Task: estimate the r²SCAN+rVV10 result for Cl2 Cs1 Cu1 F1 [Fmmm].
Answer: magnetic moment 0.00 μB per atom